{"compound": "beta-tetraphosphorus pentasulfide", "method": "r2SCAN+D3(BJ)", "smallest first-neighbour distance of sulfur [Å]": 2.101, "d_max from S to its first coordination shell [Å]": 2.129}
{"compound": "delafossite TaAgN₂", "system": "ε_biax = +1% in the (112̄0) plane", "method": "PBEsol", "CBM effective mass [m_e]": 0.32}